Within PET-OMat-S (machine-learned potential), the Nb-Ir-Co compound NbIrCo2 [Amm2] is found to have a ΔH_f of -0.30 eV atom⁻¹.
iron cobalt platinum nitride (FeCo2PtN) [P4/mmm] (at 6 GPa) was studied in MACE-MPA-0 (machine-learned potential), where its V/N equals 10.6 Å3/atom.
zinc zirconate [I4/mcm] was studied in DFT-HSE06, where its V/N equals 12.4 Å3/atom.
potassium praseodymium sulfide (KPrS2) [R-3m] was studied in PBEsol+SOC, where its net spin moment equals 0.49 μB/atom.
copper metavanadate [P-1] (-2% uniaxial strain along [001]) was studied in DFT-HSE06, where its net spin moment equals 0.11 μB/atom.
lanthanum iron aluminum selenide (La2FeAlSe6) [Fm-3m] was studied in DFT-PBEsol, where its net spin moment equals 0.24 μB/atom.
the Nb-Mo compound Nb7Mo [I4/mmm] was studied in DFT-r2SCAN, where its V/N equals 17.6 Å3/atom.
Within DFT-r2SCAN, the La-Ce-Sn-Bi compound LaCe2Sn3Bi6 [C2/m] (+2% uniaxial strain along [010]) is found to have a V/N of 29.4 Å3/atom.
the Ta-Pd compound Ta4Pd [I4/m] (at 10 GPa) was studied in DFT-r2SCAN, where its lattice parameter a equals 7.071 Å, its c-axis length equals 3.335 Å, its mass density equals 16.54 g cm⁻³, its mean nearest-neighbour distance equals 2.777 Å, its minimum first-shell coordination distance d_min of Ta equals 2.771 Å and its distance from Ta to its farthest first-shell neighbor equals 3.335 Å.
the Zr-Zn-Pb-Al compound ZrZnPbAl [Pmmm] (-1.6% biaxial strain in the (001) plane) was studied in DFT-r2SCAN (remark: doubtful), where its average Fermi velocity equals 6.051 10⁵ m/s.
Within DFT-PBEsol, the Zn-Cu-Ag compound ZnCuAg3 [Cm] (on the lattice of ZnAuAg3) is found to have a N(E) within ~0.4 eV of E_F of 0.284 states/eV per atom.
Within MACE-MPA-0 (machine-learned potential), CuAlSnSe4 [Imma] is found to have a G_Hill of 26.37 GPa, an E_VRH of 68.75 GPa, a Poisson's ratio ν_H in the Hill approximation of 0.303, an aggregate compressional wave velocity V_P of 4.124 km s⁻¹, a polycrystalline transverse sound velocity of 2.191 km s⁻¹ and a Θ_D (elastic) of 257.5 K.
RbCrS2O8 [P-3] (+2.4% shear strain between [0001] and [1-100]) was studied in DFT-r2SCAN, where its maximum spin magnetic moment on a single atom equals 2.842 Bohr magnetons, its E_strain equals 0.647 meV atom⁻¹ and its shearing stress equals 0.617 GPa.
Within MACE-MPA-0 (machine-learned potential), ordered Y2S0.5Te2.5 [C2/m] (remark: without LO-TO splitting) is found to have a maximum zone-center phonon frequency (no LO-TO splitting) of 195 cm^-1.
Within HSE06+D3(BJ), platinum vanadium selenide (PtV2Se6) [C2/m] (spins alternating (010) planes) is found to have a net spin moment of 0.00 μB/atom.
Within DFT-PBEsol, the La-Gd-In compound La3GdIn4 [P4/mmm] is found to have a N(E) within ~0.2 eV of E_F of 0.620 states/eV per atom, a spin polarization near E_F of -10.47 % and a maximum spin magnetic moment on a single atom of 6.849 Bohr magnetons.